rev-vdW-DF2//r2SCAN+rVV10 predicts that the reaction O-SiMe3* + AlCl3 → O-AlCl2* + SiMe3Cl (inhibitor's displacement; following O-H* + SiMe3(NMe2) → O-SiMe3* + HNMe2; the grafted Si is bonded to one O of the surface) on hydroxylated α-cristobalite SiO2(101) with 4.9 single silanols per nm² (1.63 nm² surface cell) (remark: not checked against measurements) has an adsorption energy before reaction (negative if bound) of -1.45 eV and a reaction energy (from the separated reactants to the separated products, at the best site found) of -0.85 eV. r2SCAN+rVV10 predicts that the reaction H2S(g) → SH* + H* (dissociative adsorption) at the two atoms of one dimer (bare Si and bare Si) on otherwise Cl-terminated Si(001)-(2×1) (2.36 nm² surface cell) (remark: not checked against measurements) has an adsorption energy before reaction (negative if bound) of -1.17 eV and a reaction energy (from the separated reactants to the product) of -2.81 eV.